DFT results

Se3Ta2 (P21/m); r2SCAN meta-GGA; E_f: -0.85 eV atom⁻¹
VWAs8 (C2); SevenNet-0 (machine-learned potential); E_f: -0.07 eV atom⁻¹
Cd2CuMgO4 (Cmmm); r2SCAN meta-GGA; E_f: -1.43 eV atom⁻¹
Ag2Cu7 (Immm); r2SCAN+D4; E_f: 0.06 eV atom⁻¹
Bi2CaF8 (I4/mmm); SevenNet-0 (machine-learned potential); E_f: -2.79 eV atom⁻¹
CsN2V (Fd-3m); DFT (PBEsol) (remark: doubtful); E_f: -0.90 eV atom⁻¹
Ti12ZnSn3 (Im-3m); SG4; E_f: -0.30 eV atom⁻¹
Ge2Si2Ti5W (Cmmm); DFT (PBEsol); E_f: -0.44 eV atom⁻¹
MoSe6V2 (C2/m); rVV10; E_f: -0.58 eV atom⁻¹
Au2CaCuIn3Y2 (Amm2); PET-OMat-S (machine-learned potential); E_f: -0.65 eV atom⁻¹
ZrIrP (Pnma); optB88-vdW (remark: doubtful: it includes the strain energy of another functional's geometry); E_f: -1.15 eV atom⁻¹
N3NbTiZr (C2/c); r2SCAN+D3(BJ)+SOC (remark: doubtful: it includes the strain energy of another functional's geometry); E_f: -1.72 eV atom⁻¹